According to LAK ΔSCF on r2SCAN geometries, an O atom (neighbours Zn at 1.99 Å (which has 4 O), Zn at 2.04 Å (4 O), Zn at 2.08 Å (5 O), In at 2.20 Å (6 O); 2.51 Å from the defect) at interstitial H (charge -1; as H on metal; nearest metals Zn at 1.6 Å, Zn at 1.9 Å, In at 2.5 Å, Zn at 2.7 Å and In at 2.8 Å) in amorphous InGaZnO4 (cooled at 3 K/ps) (remark: not checked against measurements; a learned potential made the glass; usually not the lowest form at this charge; includes a lasting rearrangement of the glass; without the cell's charged background, about 0.2 eV higher per unit of positive charge) has a core-level O 1s binding-energy shift (relative to its element's mean in the defect-free film) of -0.62 eV. At the r2SCAN ΔSCF on r2SCAN+rVV10 geometries level, an O atom (in a molecule with no bond to the surface; bonded to C; one of 6 alike) of intact adsorbed Mo(CO)6 on amorphous SiO2 with 4.1 OH per nm² (coverage 0.69 per nm²) (remark: not checked against measurements; one small patch, and a learned potential made the glass; the surface is metastable, as it has a lower form) shows a core-level O 1s binding-energy shift (relative to O bonded to C in gaseous hexacarbonylmolybdenum) of -0.59 eV, an initial-state part of the O 1s shift (relative to O bonded to C in gaseous hexacarbonylmolybdenum) of 0.03 eV and a final-state (screening) part of the O 1s shift (relative to O bonded to C in gaseous hexacarbonylmolybdenum) of -0.62 eV.